Simulation summary

formula & symmetry & case & theory & remark & result \\
\hline
Ca2GeS3 & C2/c, monoclinic & - & DFT-LDA & - & electron band mass 0.54 m_e \\
MnTlF3 & Pm-3m, cubic & +2% uniaxial deformation along [001], cell otherwise fixed & MACE-MPA-0 (machine-learned potential) & - & strain energy Es 1.807 meV/atom; uniaxial stress σ (positive in tension) 1.742 GPa \\
SmMn2Sn2 & I4/mmm & - & HSE06 hybrid DFT & - & magnetization M 1.2 μB per atom \\
corundum-type In2O3 & - & +0.75% shear deformation between [0001] and [1-100] & HSE06 hybrid DFT & - & average distance from each atom to its closest neighbor 2.126 Å; smallest first-neighbour distance of oxygen 2.125 Å; maximum first-shell bond length around oxygen 2.265 Å \\
Ta3Ru & P4/mmm & +0.75% biaxial strain in the (001) plane & r2SCAN meta-GGA & - & out-of-plane strain normal to (001) -0.702 % \\
Al7CoTa2Ti2 & Imm2, orthorhombic & - & PBEsol+DMFT & - & long-time d-shell moment in the paramagnet (maximum over sites) 0.450 Bohr magnetons; largest instantaneous d-shell magnetic moment 1.633 Bohr magnetons; quasiparticle mass enhancement 1.303 \\
LiY2RuO6 & C2/m & - & r2SCAN meta-GGA & doubtful & electron band mass 1.69 m_e \\
Bi4Hg2CaBa & Imma, orthorhombic & - & r2SCAN meta-GGA & - & volume per atom 31 Å³ per atom \\
ZnBa2S3 & Pnma, orthorhombic & under biaxial strain of +1.6% in the (001) plane & HSE06 hybrid DFT & - & electron band mass 0.56 m_e \\
Rb2O & Fm-3m & on the lattice of K2O & r2SCAN meta-GGA & - & G_Hill 18.18 GPa; E_Hill 49.52 GPa; elastic tensor component C11 110.6 GPa; elastic tensor component C12 34.33 GPa; elastic tensor component C44 10.51 GPa \\
Zn4CoMgO6 & P3, trigonal & - & r2SCAN meta-GGA & doubtful: it includes the strain energy of another functional's geometry & formation energy -1.8 eV/atom \\
Hf2Zn2GeO8 & C2/m, monoclinic & - & DFT-LDA & - & volume per atom 11 Å³ per atom \\